Calculated properties

formula, space group, case, method, remark, result
decomposition of Al(CH3)3* to Al(CH3)2* + CH3* on CH2CHCH2-covered Al/Rh-terminated RhAl(110) at 3.0 CH2CHCH2/nm², -, surface cell area 1.01 nm², harmonic transition-state theory on rev-vdW-DF2, "this method missed its lab check on clean surfaces' barriers; the barrier may be too high, as the path starts above the reactants' lowest state; the saddle has no imaginary mode on a rigid slab; the layer rearranges into a higher form than its reference, and a lower one may exist", "log₁₀ of the forward rate constant kf (s⁻¹) at 200 °C 4.6; log₁₀ of the forward rate constant kf (s⁻¹) at 300 °C 6.2; log₁₀ of the forward rate constant kf (s⁻¹) at 400 °C 7.2; log10 kb (s⁻¹ per site, unit coverages) at 300 °C 0.4; log10 of the reactive uptake coefficient at 300 °C, excluding site blocking by the layer -3.7"
amorphous oxide with a metal composition of In:Ga:Zn = 2:3:1, -, "O atom (neighbours Ga at 1.90 Å (which has 3 O), In at 2.15 Å (6 O), In at 2.20 Å (5 O); 3.25 Å from the defect) at an O vacancy (charge 0; the missing O was bonded to 2 Ga and 1 Zn; nearest metals Ga at 1.6 Å, Ga at 1.7 Å, Zn at 2.7 Å, Ga at 3.4 Å and Zn at 3.5 Å), broadening width 1 eV, energies corrected to reproduce the experimental peak in ZnO", r2SCAN with a full core hole, not checked against measurements; a learned potential made the glass, "σ_peak (O K-edge absorption, 1st of 3 peaks) 0.95 Mb; oxygen K-edge photoabsorption cross section at peak 2 of 3 1.05 Mb; O K-edge absorption cross section at the 3rd of 3 peaks 0.42 Mb"
monoclinic HfO2(001) on amorphous SiO2, -, Si atom (bonded to 3 O at 1.62 to 1.63 Å and 1 Si at 2.60 Å; 1.3 Å from the defect's centre; 3.5 Å into the amorphous SiO2 from the interface) at an O vacancy (charge 0; 3.4 Å into the amorphous SiO2 from the interface) in a stack, DFT-HSE06, one small model of the interface, q_IAO(Si) in the ground state 1.40 e
Si dangling bond back-bonded to three Si atoms near the HfO2/Si(001) interface, -, "0.7 Å into the Si from interface 2, the lower (001) face of Si against HfO2, total charge 0, reaction: Si-H + HCl → Si-Cl + H2", HISS, one path at one site in one model; not checked against measurements, "reaction energy referenced to isolated reactants, with the products fully separated -0.77 eV"
fluorinated (10-10) facet of wurtzite-phase ZnO carrying 11.9 F per square nanometre, -, "ligand transfer F* + ZrCl4 → Cl* + ZrFCl3, which hands Cl to a top Zn atom (originally bonded to 4 F and 1 O), 1.34 nm² surface cell", ωB97M-V//r2SCAN+rVV10, "r2SCAN+rVV10 missed its lab check on barriers; a higher saddle may lie on the way; other bonds change too; the surface is metastable, as it has a lower form", ΔE‡ relative to the adsorbed state 0.39 eV
"InGaZnO4 (amorphous, low density, 5.53 g/cm³)", -, "O atom (bonded to 2 In, 1 Ga and 1 Zn; to 1 In, 1 Ga and 1 Zn without the defect; 3.37 Å from the defect) at an O vacancy with one H 2.2 Å away (charge -1; as H on metal; the missing O was bonded to 2 In and 1 Ga; the metals nearest to the vacant site are In at 1.4 Å, In at 1.9 Å, Ga at 2.9 Å, Zn at 3.0 Å and Ga at 3.1 Å)", DFT-r2SCAN, "such values missed their lab check; a learned potential made the glass; it may ionize in a larger cell; metals trap two of the electrons, and in HSE06 such forms are almost never as stable as charge +1", NQCC C_Q for ¹⁷O 4.43 MHz; EFG tensor asymmetry 0.74
near-interfacial O_i defect in an a-Al2O3/a-In3GaZn2O8 stack, -, "5.0 Å deep in the a-Al2O3 layer measured from interface 2, with bonds to 2 Al and 1 O when charged 0, and to 3 Al when charged -2", DFT-HSE06, one site in one model; its depth differs with its charge, "M_tot (spin) for charge state -1 1 μ_B; shortest bond length of the O atom, to Al, charge state -1 1.859 Å; intrinsic atomic orbital (IAO) partial charge of O in charge state -1 -0.73 e; max. Hirshfeld spin per atom (O, q = -1) 0.49 μ_B"
orthorhombic Sb2Se3, No. 62, "point defect Pb_Sb, at the 4c position, 6 × Se at ⟨d⟩ = 2.95 Å", DFT-HSE06, -, Pb–Se nearest-neighbour bond length for charge +1 2.93 Å; off-centre displacement of the Pb atom at charge +1 0.59 Å; Pb–Se nearest-neighbour bond length for charge -1 2.91 Å; off-centre displacement of the Pb atom at charge -1 0.26 Å
monoclinic HfO2, No. 14, "S_O–Ba_Hf complex, global-minimum configuration found for each charge state", DFT-HSE06, not checked against measurements, "minimum principal component of the elastic dipole tensor, charge state -2, Fermi level at the valence band maximum (positive for expansion) 15.7 eV; median eigenvalue of Pij for q = -2 and EF = Ev (positive = lattice expansion) 39.5 eV; highest elastic dipole principal value for the defect with charge -2, Fermi level at the top of the valence band (expansion positive) 49.7 eV"
reaction Ir(Me-amd)(CO)2* → Ir(CH3NC(CH3)NCH2)(CO)2* + H* on Ir(111) precovered with 11.2 Al per nm², -, "1.61 nm² cell, Me-amd: N,N'-dimethylacetamidinate", harmonic transition-state theory on r2SCAN+rVV10//rev-vdW-DF2, "the same calculation in rev-vdW-DF2 missed its lab check on clean surfaces' barriers; the barrier may be far too high, as the path may not begin at the reactant's lowest pose; the search may have missed a lower arrangement of the layer; only an estimate, as no saddle converged; may be too fast, as any rise to the separated fragments isn't counted", log10 of the probability of reaction per surface impingement from the gas at 300 °C 0.0
W(110) + 1.2 S/nm² (adsorbed on the bare surface), -, 0.85 nm² surface cell, r2SCAN+rVV10, from a provisional projection, "arithmetic mean of the S-W ICOHP over added S atoms bonded to 4 W -2.66 eV; mean BO(S–W) by ICOBI, added S bonded to 4 W 0.43"
gaseous Ru(acac), -, name: (acetylacetonato)ruthenium, binary-encounter-Bethe (BEB) theory on G0W0 levels//ωB97X-D3(BJ), not checked against measurements; a ground state's spin is unsure, peak value of the total electron ionisation cross-section Q_ion 25.3 Å²; electron energy at which the ionization cross section peaks 74 eV
reaction AlH2(hfac)* → AlH(hfac)* + H* on Cu(111), -, hfac: hexafluoroacetylacetonate, harmonic transition-state theory on r2SCAN+rVV10//rev-vdW-DF2, the same calculation in rev-vdW-DF2 missed its lab check on barriers; the saddle is mainly another motion than the bond's breaking, "log10 kb (s⁻¹ per site, unit coverages) at 300 °C 10.6; log10 of the probability of reaction per surface impingement from the gas at 300 °C 0.0"
an N dangling bond (backed by two Si) near the interface of Si3N4 on the polar faces of Al0.25Ga0.75N, -, "4.8 Å into the amorphous Si3N4 from interface 2, the N face, (000-1), of Al0.25Ga0.75N against Si3N4, total charge +1, reaction: N-H + H on an anion → bare N + H2", DFT-r2SCAN, one path at one site in one model; the path dips below its start; not checked against measurements, "initial-state energy relative to an isolated neutral dangling bond, gas-phase H2 and a hole at the valence-band maximum of Al0.25Ga0.75N -4.23 eV"
"GaAs(100) (2×2) with As-dimer termination, one H on each dimer", -, "etch step *Ga + *AsH + HF(g) + H2O(g) → *Ga-F + *AsH-H + H2O(g) (HF splitting its H-F bond over Ga and AsH, with H2O as the proton's relay), 1.28 nm² surface cell", HSE06-D3(BJ)//r2SCAN+rVV10, not checked against measurements, "ΔE‡ relative to the adsorbed state 1.21 eV; saddle-point energy relative to the separated reactants 0.33 eV; barrier for the reverse step, starting from the adsorbed products 0.48 eV"
amorphous oxide with a metal composition of In:Ga:Zn = 3:2:1, -, "In atom (with a share of the trapped electrons; neighbours O at 2.16, 2.21 and 2.48 Å; nearest metal In at 2.97 Å; 3.63 Å from the defect) at an O vacancy holding one H (charge -1; as H on metal; the missing O was bonded to 1 In, 2 Ga and 1 Zn; nearest metals Ga at 1.8 Å, Ga at 2.2 Å, In at 2.5 Å, Ga at 3.0 Å and Zn at 3.2 Å)", r2SCAN ΔSCF, "not checked against measurements; a learned potential made the glass; it may ionize in a larger cell; metals trap two of the electrons, and in HSE06 such forms are almost never as stable as charge +1; includes a lasting rearrangement of the glass; without the cell's charged background, about 0.2 eV higher per unit of positive charge", XPS chemical shift ΔEb of the In 3d level relative to its mean in the defect-free film -0.07 eV
wurtzite AlN, P63mc, "Li on Al's site next to interstitial H, charge +1, spin 1, about Cs symmetry", r2SCAN on HSE06 geometries, the ground state is unsure, total spin-up minus spin-down population of the Al atoms 0.00 electrons; total spin-up minus spin-down population of the H atoms 0.01 electrons; total spin-up minus spin-down population of the Li atoms 0.08 electrons; total spin-up minus spin-down population of the N atoms 1.92 electrons
(101)-oriented alpha-cristobalite SiO2 with 4.9 Q3 Si-OH surface sites per nm², -, "band of the O-H stretch of weakly hydrogen-bonded OH bonded to Si (the lower in wavenumber of 2 such; one mode per cell) at the reacting site before the step O-SiMe3* + AlMe3 → O-AlMe2* + SiMe4 (earlier: SiMe3(NMe2) binds at O-H and loses NMe2 as HNMe2), cell area 1.6 nm²", DFT-PBEsol, not checked against measurements, infrared band strength per cell for out-of-plane polarisation 11 km/mol
a-GaZnO (Ga:Zn = 5:1), -, "O atom (bonded to 2 Ga and 1 Zn; 2.80 Å from the defect) at interstitial H (charge +1; as a hydroxyl; nearest metals Ga at 2.4 Å, Ga at 2.4 Å, Ga at 2.8 Å, Ga at 3.0 Å and Ga at 3.1 Å)", DFT-r2SCAN, "not checked against measurements; a learned potential made the glass; without the cell's charged background, about 0.2 eV higher per unit of positive charge; with the core hole its sign may differ", "O 1s binding energy shift in the initial-state approximation, relative to the O mean in the pristine film -0.04 eV; initial-state chemical shift of the O 1s XPS binding energy from the same atom's defect-free value 0.37 eV"
a-GaZnO (Ga:Zn = 1:5), -, "O atom (bonded to 4 Zn; 3.98 Å from the defect) at an O vacancy holding two H (charge +2; as one H on metal and a hydroxyl; the missing O was bonded to 1 Ga and 3 Zn; nearest metals Ga at 1.8 Å, Zn at 1.9 Å, Zn at 2.5 Å, Ga at 3.2 Å and Zn at 3.2 Å)", DFT-r2SCAN, "not checked against measurements; a learned potential made the glass; without the cell's charged background, about 0.2 eV higher per unit of positive charge; with the core hole its sign may differ", "O 1s binding energy shift in the initial-state approximation, relative to the O mean in the pristine film -0.16 eV; initial-state chemical shift of the O 1s XPS binding energy from the same atom's defect-free value 0.10 eV"
sapphire (Al2O3), -, "F_O–C_Al complex, charge +3, spin 1/2, about C1 symmetry, nucleus: Al with 5 O at 1.80 to 1.92 Å, 1.9 Å from the atom with the most spin", DFT-HSE06, -, ²⁷Al CQ -5.57 MHz; asymmetry parameter of the electric-field-gradient (EFG) tensor 0.85; spin density integrated over the atom's Voronoi cell -0.004 electrons; PAW-sphere s spin population of the atom -0.002 electrons; p contribution to the site's PAW-sphere spin magnetisation -0.004 electrons
Nb4N3, No. 139, "point defect B_i, preferred site, B with 6 Nb nearest neighbors, B2H6 as B source and H2 as by-product", DFT-r2SCAN, not checked against measurements, solution energy E_sol excluding zero-point energy -0.60 eV; ZPE-corrected solution energy -0.92 eV
(0001)-oriented hexagonal La2O3 with a hydroxylated surface (OH coverage: 10.0 nm⁻²), -, "band of the Hf-O stretch of OH bonded to Hf and La (one mode per cell) at the reacting site after the step O-H* + O-HfCl3* → (O)2HfCl2* + HCl (earlier: HfCl4 binds at O-H and loses Cl as HCl), cell area 1.2 nm²", r2SCAN+rVV10, such values missed their lab check in r2SCAN+rVV10; one of several forms of this termination; the product may have lower forms, ω_harm 445 cm⁻¹
amorphous Ga-Zn oxide (Ga:Zn = 2:1), -, "Zn atom (bonded to 4 O at 1.95 to 2.09 Å), defect-free, quenched sample 5", LAK on r2SCAN geometries, such values missed their lab check; a learned potential made the glass, C_Q (e²qQ/h) of ⁶⁷Zn 22.2 MHz
amorphous In-Ga oxide (In:Ga = 1:1), -, "Ga atom (bonded to 4 O; 2.34 Å from the defect) at an O vacancy holding two H (charge +2; as one H on metal and a hydroxyl; the missing O was bonded to 3 In and 1 Ga; nearest metals In at 2.0 Å, In at 2.2 Å, Ga at 2.4 Å, In at 2.8 Å and In at 3.8 Å)", DFT-r2SCAN, such values missed their lab check; a learned potential made the glass, ⁷¹Ga quadrupole coupling constant (C_Q) -20.6 MHz; EFG tensor asymmetry 0.35
reaction Rh(MeCp)(chd)* → Rh(cyclo[CH2CHCHCHCHCH])(MeCp)* + H* on Rh(111) precovered with 1.3 (MeCp) per nm², -, "1.57 nm² cell, chd: 1,3-cyclohexadiene", r2SCAN+rVV10//rev-vdW-DF2, the same calculation in rev-vdW-DF2 missed its lab check on clean surfaces' barriers; any barrier to entering the layer is left out; the slab's lower magnetic state isn't used, transition-state energy referenced to the vapor-phase reactant -0.68 eV
ZrO2, No. 29, point defect Fe_i, DFT-r2SCAN, this charge state isn't settled, Fe–O nearest-neighbour bond length for charge +2 1.91 Å; Fe–O nearest-neighbour bond length for charge 0 1.90 Å
zinc-blende Si0.5Ge0.5, -, "point defect Tc_Si, an ordered alloy, charge 0, spin 1/2, about D2d symmetry, nucleus: Si with 4 Ge at 2.40 to 2.41 Å, 3.93 Å from the atom with the most spin, mean of 8 alike", r2SCAN on HSE06 geometries, -, spin density integrated over the atom's Voronoi cell 0.002 electrons
"antipolar orthorhombic (Pbca) HfO2 doped with 6.25 cat.% Sc, charge-compensated by oxygen vacancies on 1.56% of the O sites", -, "polar-phase (001) in-plane lattice, ε∥ = 0%, this phase in its lowest-energy epitaxial orientation, single quasirandom Hf30Sc2O63 supercell", DFT-PBEsol, not checked against measurements, total energy difference with respect to the Pca2_1 ferroelectric film -11.7 meV per formula unit
Ru2Al3, No. 139, "vacancy-assisted Rh migration, on the Ru sublattice, in a pair with one Ru vacancy", RPBE on r2SCAN geometries, not checked against measurements, binding energy of the solute–vacancy pair (positive values mean binding) 0.07 eV
"initially bare Ge(100), with buckled dimers (p(2×2)), then modified (added F: 12.5 per nm²)", -, "recoil ejection of F from the surface, kick along the outward normal to the F atom, which has 1 F-Ge bond to the surface and is outermost, 1.28 nm² cell at 0 K", r2SCAN molecular dynamics, "this method missed its lab check on differences between elements' cohesive energies; from the kinematics of one elastic head-on hit from behind, so not a sputtering threshold", He ion energy required to give the threshold recoil in a head-on elastic collision 9.21 eV; Ne ion energy required to give the threshold recoil in a head-on elastic collision 5.30 eV; Ar ion energy required to give the threshold recoil in a head-on elastic collision 6.06 eV; Kr ion energy required to give the threshold recoil in a head-on elastic collision 8.79 eV; Xe ion energy required to give the threshold recoil in a head-on elastic collision 12.0 eV; electron energy at which the maximum energy transfer T_max equals the threshold recoil energy 44.0 keV
[TaO(C5H7O2)2(OH)] (solvent: water), -, "distorted octahedral, singlet, ligand bound by 4 carbonyl O; ligand, in any protonation state: acetylacetonate", ωB97M-V/SMD//B3LYP-D4 with no outer waters, -, E(HOMO) -9.282 eV; lowest virtual orbital energy εL (possibly a diffuse state) 0.030 eV; implicit-solvent free energy of solvation -98.1 kJ mol⁻¹; dipole moment 14.07 D